CoGaRhO4 (P4_122, tetragonal); r2SCAN+U shifted to the HSE06 gap; long-wavelength index of refraction: 2.26; optical permittivity ε_opt: 5.11; refractive index at 589 nm: 2.36; double refraction at long wavelengths: 0.006; Δn at 589 nm: 0.013; direct absorption edge (α = 1 μm⁻¹): 3.19 eV